Q: What does N12 give for a neutral Ni vacancy (site 2 of 3) in Sr2Ni4SnSb3 (P-4m2) (30-atom cell, from the pure elements) (remark: doubtful: it includes the strain energy of another functional's geometry)?
A: The formation energy E_f is 0.79 eV.

Q: What does HSE06 give for a neutral He interstitial defect in MgIn4Ga4 (I4/mmm, No. 139) (27-atom cell, from the pure elements) (remark: doubtful: it includes the strain energy of another functional's geometry)?
A: The formation energy E_f is 2.52 eV.